Calculated properties

gaseous Mg(OH)(OMe)⁺, doublet, cation of: hydroxo(methoxo)magnesium
functional: ωB97X-D3(BJ)
shortest center-to-ligand Mg-O distance: 1.718 Å
longest center-to-ligand Mg–O distance: 1.962 Å
angle O-Mg-O: 178 °

gaseous Mg(OH)(OEt)⁺, doublet, cation of: ethoxo(hydroxo)magnesium
functional: ωB97X-D3(BJ)
shortest center-to-ligand Mg-O distance: 1.721 Å
longest center-to-ligand Mg–O distance: 1.946 Å
angle O-Mg-O: 176 °